First-principles data

Ga4AlP4As [I-4], neutral interstitial Li, vs. pure elements, 30 atoms/cell
functional: DFT (LDA)
remark: doubtful: it includes the strain energy of another functional's geometry
formation energy: 0.37 eV

Ca2SnSiO6 [C2/m]
functional: DFT-PBEsol
bulk modulus: 166 GPa